Computed values

[r²SCAN+rVV10] lone nitrogen adatom on the graphene surface (remark: not checked against measurements): energy of adsorption from the free atom (negative for stable adsorption) = -0.412 eV
[RPBE on r²SCAN geometries] Al on Ti's site in amorphous Ti38B25N37, mean over sites (remark: not checked against measurements; a learned potential made the glass; sites were chosen for an easy hop of the host's atom): impurity–vacancy binding energy with a neighboring V_Ti (positive values mean attraction) = 0.17 eV, Em (hop into adjacent Ti vacancy) = 0.76 eV, difference in vacancy-mediated diffusion activation energy from Ti self-diffusion, taken as barrier difference less vacancy binding energy = -0.76 eV
[PBE0-D3(BJ)//ωB97X-D3(BJ)] OsCl⁻ + O dissociation channel of electron attachment to an isolated OsOCl molecule (remark: not checked against measurements): Eth (thermochemical, 0 K) = 4.17 eV
[r²SCAN+rVV10] Y-substituted wurtzite Al0.67Sc0.33N (4.17% cation-site substitution), fully relaxed, one Al30Sc16Y2N48 SQS, uniform switching through the layered hexagonal (P6_3/mmc) structure (remark: this method missed its lab check; real films switch at far lower fields): homogeneous-switching coercive field from the path's steepest slope, forward = 12.4 MV/cm, intrinsic coercive field from max. dE/dP along the path, backward switching = 13.0 MV/cm
[scalar-relativistic r²SCAN] isolated neutral Ar–Ba diatomic system, lowest electronic state found, unrestricted calculation: expectation value of the S² operator with the atoms 0.6 Å apart = 0.00, expectation value of the S² operator with the atoms 0.7 Å apart = 0.00, expectation value of the S² operator with the atoms 0.8 Å apart = 0.00, expectation value of the S² operator with the atoms 0.9 Å apart = 0.00, expectation value of the S² operator with the atoms 1 Å apart = 2.03, expectation value of the S² operator with the atoms 1.1 Å apart = 6.01
[r²SCAN+rVV10] Cu2/Ir(111), adsorption only, no surface reaction (remark: this method missed its lab check): energy of the heaped or upright form less the flat-lying form = 2.32 eV
[harmonic transition-state theory on optB88-vdW//rev-vdW-DF2] reaction SiBr* → Br* + Si* on Si-terminated HfSi(210) (axes b < c < a) (remark: the same calculation in rev-vdW-DF2 missed its lab check on barriers): log10 of the rate constant of the forward reaction in s⁻¹ at 200 °C = 11.4, log10 of the rate constant of the forward reaction in s⁻¹ at 300 °C = 11.6, log10 of the rate constant of the forward reaction in s⁻¹ at 400 °C = 11.8, lg(k_rev/s⁻¹) at 300 °C, site-normalised, unit coverages = 7.8
[ωB97M-V/SMD//B3LYP-D4] Si-N bond breaking by aqueous N(CH3)4⁺/OH⁻ etchant in the Si nitride model cluster Si(NH2)3-NHSiH3, 3 extra explicit H2O, [preassociated etchant] = 1 M, associative mechanism (remark: this method missed its lab check; ωB97M-V's Si-N barriers are far below those from measured etch rates): activation free energy at 25 °C (largest rise from the reactants or any earlier minimum) = 71.6 kJ mol⁻¹, per-bond log10 TST rate (rate in s⁻¹) for 1 M preassociated etchant at T = 25 °C = 0.3
[PBEsol (partly with r²SCAN force constants) + T-matrix and Boltzmann transport] zincblende BP, Ti substituting for B, off-centre Ti configuration, q = +1, n_def = 1 × 10^20 cm^-3, phonon–electron scattering omitted (remark: the same calculation in r2SCAN missed its lab check on dopants that give free carriers; from a small supercell, whose images affect the defect strongly): mode-averaged phonon-defect scattering rate at ν = 1.5 THz = 0.23 ns⁻¹, mode-averaged phonon-defect scattering rate at ν = 2 THz = 0.77 ns⁻¹, mode-averaged phonon-defect scattering rate at ν = 3 THz = 5.5 ns⁻¹, mode-averaged phonon-defect scattering rate at ν = 4 THz = 46 ns⁻¹, mode-averaged phonon-defect scattering rate at ν = 6 THz = 170 ns⁻¹, mode-averaged phonon-defect scattering rate at ν = 8 THz = 160 ns⁻¹
[transition-state theory on HSE06-D3(BJ)//r²SCAN+rVV10] amorphous SiO2 with 4.1 OH/nm², functionalized by O-H* + MoOF4 → O-MoOF3* + HF, H2 adsorbed, at a gas pressure of 10 Pa, in a 1.45 nm² simulation cell (remark: not checked against measurements; one patch of a glass that a learned potential made; the slab has a lower form): log10 of the equilibrium fractional coverage by the intact molecule at 250 °C, ignoring reactions = -6.7
[RPBE//rev-vdW-DF2] adsorbed Al(N(CH3)2)F on IrAl(110) with mixed Al/Ir termination (remark: the same calculation in rev-vdW-DF2 missed its lab check): reaction energy of formation from solid aluminum and the gases CH4, NH3, HF and H2 = -0.85 eV
[PBEsol] cubic Mo3Si in Pm-3n, Co substituting for Mo (remark: it's magnetic in only some functionals): m_loc(Co defect), sign relative to the total moment of the cell = 0.00 μB
[optB88-vdW//r²SCAN+rVV10] bare Cu(111), reaction RuO4 → RuO4* (between the inhibitors) at a full inhibitor layer of butanoic acid (bound by nPrCOOH → C4H7O2* + ½ H2; 6.1 per nm²), less one molecule per cell,, 1.48 nm² cell (remark: not checked against measurements; the inhibitors move aside, over an unknown barrier; the top may be a constrained point on the way into the layer): transition-state level, with the zero of energy at the separated reactants = -0.60 eV
[RPBE//rev-vdW-DF2] H atom transfer from adsorbed CH3C to the Si-terminated (112) surface of tetragonal WSi2, leaving CH2C* (remark: not checked against measurements; the surface itself rearranges): ΔEr (each adsorbed species calculated separately) = 0.26 eV
[HSE06 on r²SCAN geometries] amorphous mixed oxide of indium, gallium and zinc in the atomic proportions 1:1:2, O atom (bonded to 3 In and 1 Zn; 3.98 Å from the defect) at interstitial H (charge +1; as a hydroxyl; nearest metals Zn at 2.5 Å, Zn at 2.6 Å, In at 2.8 Å, Zn at 2.8 Å and Zn at 2.9 Å) (remark: such values missed their lab check; a learned potential made the glass): ¹⁷O C_Q = -2.63 MHz
[r²SCAN+rVV10//rev-vdW-DF2] Ru(hfac)2(CO)2 adsorbed on Ru(0001), hfac: hexafluoroacetylacetonate (remark: the same calculation in rev-vdW-DF2 missed its lab check on binding energies): harmonic Gibbs free energy of adsorption at 10 Pa and 200 °C = -2.86 eV, harmonic Gibbs free energy of adsorption at 10 Pa and 300 °C = -2.51 eV, harmonic Gibbs free energy of adsorption at 10 Pa and 400 °C = -2.16 eV
[PBEsol ΔSCF on r²SCAN+rVV10 geometries] bare amorphous InGaZnO4 substrate, surface Zn atom (bonded to 3 O, and to Cl of the adsorbate; 1.7 Å below the adsorbate-free surface's top heavy atom) beside intact adsorbed MoO2Cl2, surface coverage 0.86 nm⁻² (remark: its lab check passed, but had no case like this; one small patch, and a learned potential made the glass; partly dissociated, with a bond stretched by over 18%; its calibration, in a metal, may not carry over; at best metastable, as a reacted form is lower): binding energy Eb of the zinc 2p3/2 level with respect to the vacuum level of the surface without adsorbates (calibrated to one measured line) = 1027.59 eV
[RPBE//r²SCAN+rVV10] otherwise clean Si(001)-2×1, reaction BH2* → BH* + H* (decomposition of an adsorbed fragment; the group's H moves to a surface Si atom that is three or more bonds from its site, and its B atom bonds to a surface Ge atom that is bonded to its site) at the two atoms of one dimer (Ge-BH2 and Ge-H), 2.36 nm² cell (remark: not checked against measurements; the surface rearranged as it relaxed): E_rxn to the product, at the best site located = -0.76 eV
[PBEsol] TiO2:La (rutile, 4 La_Ti + 2 V_O in 8 f.u.), lowest arrangement found, stress-free, space group Cc, the ideal rutile cell's axes a ≤ b, single domain at 0 K and fixed strain (remark: the same calculation in r2SCAN+rVV10 missed its lab check; the rutile cell is probably only metastable; the rutile cell is partly reconstructed; undoped rutile TiO2 comes out much too soft): mean static relative permittivity = 23.4, εs along a = 22.4, static dielectric constant along b = 22.4, static dielectric tensor component εcc = 25.3
[rev-vdW-DF2] CuI* → Cu* + I* on Al-terminated θ-CuAl2(001) (remark: the saddle has no imaginary mode on a rigid slab; the surface itself rearranges): d(Cu–I) at the transition state for the bond being cleaved = 3.01 angstrom, total net Bader charge of the adsorbed species in the TS geometry = -1.56 e, ZPE correction to Ea,fwd = 0.00 eV
[optB88-vdW//rev-vdW-DF2] the reaction CH3C* → CH2C* + H* on Si-terminated NiSi2(111) (remark: not checked against measurements): ΔEr (each adsorbed species calculated separately) = -0.01 eV
[r²SCAN+rVV10] clean Co(0001), C atom (in CH3; bonded to 3 H, and to 3 Co of the surface) of reacted AlMe2Cl (split into CH3Al (on Co), CH3 (on Co) and Cl (on Co)), surface coverage 1.19 nm⁻² (remark: other products may be lower): r(C-H) = 1.11 angstrom, bond length between adsorbate C and surface Co = 2.16 angstrom, Δz above the uppermost heavy atom of the adsorbate-free surface = 1.7 angstrom
[rev-vdW-DF2//r²SCAN+rVV10] clean Si(001)-(2×1) surface with a nearby P atom in the nearest equivalent top site without a bond to the reaction site, reaction SiH3CH3(g) → SiH2CH3* + H* (dissociative adsorption) at the two atoms of one dimer (bare Si and bare Si), 2.36 nm² supercell (remark: r2SCAN+rVV10 missed its lab check on barriers): Ea from the adsorbed state = 0.39 eV, ΔE‡ measured from the infinitely separated reactants = -0.17 eV, reverse activation barrier Ea(rev) = 2.00 eV, max(Ej − Ei) over all states i and later states j of the reaction path = 0.39 eV
[ωB97M-V/SMD//B3LYP-D4] aqueous GeCl2(OH)-OGeH3, before any attack on the bond shown by the dash: bond order (Wiberg) of the Ge–O linkage to the departing fragment = 0.85, IAO partial charge of the central Ge = 1.45 e, intrinsic atomic orbital (IAO) charge of the departing oxygen = -0.92 e, E(HOMO) = -11.088 eV, E_LUMO (possibly a diffuse state) = 0.203 eV